Computed values

the gas-phase dissociative electron attachment e⁻ + WH2F3 → WH2F2⁻ + F
functional: ωB97M-V//ωB97X-D3(BJ)
remark: not checked against measurements; a ground state's spin is unsure
thermochemical threshold energy at 0 K: 3.78 eV

wurtzite gallium nitride in P63mc, No. 186, point defect Ga_i, overall spin moment 1 μB when the defect charge is +2, 0 μB when it is +1
functional: HISS
remark: such values missed their lab check
vertical emission energy if radiative (electron capture at charge +2): 0.50 eV
vertical photoionization energy (electron release from charge +1): 2.73 eV
vertical emission energy if radiative (hole capture at charge +1): 1.33 eV
vertical photoionization energy (hole release from charge +2): 3.56 eV

gaseous ScMe, name: methylscandium
functional: r2SCAN-D4//ωB97X-D3(BJ)
remark: not checked against measurements; not a one-electron transition, so may not be a spectrum's first strong band
vertical ionization energy: 6.07 eV

phosphosilicate glass with one P to eight Si (modelled as Si32P4O74), reaction P-O + H2 → P-H + H-O of one molecule with one P-O bond, at one 1.58 Å bond picked for a low transition state, with the attacked P bonded to 4 O, and the leaving O to 1 P and 1 Si at an angle of 143° to the bond, at the transition state
functional: r2SCAN+rVV10
remark: the glass is a bond-switching model; the highest of 2 saddles; the H passes by way of another atom; a higher saddle may lie on the way
imaginary wavenumber with the rest of the glass held still: 1390 cm-1
distance from the attacked P to the leaving O: 1.57 Å
distance from the attacked P to the molecule's attacking H: 1.92 Å
distance from the molecule's attacking H to the transferred H: 1.13 Å
distance from the leaving O to the transferred H: 2.64 Å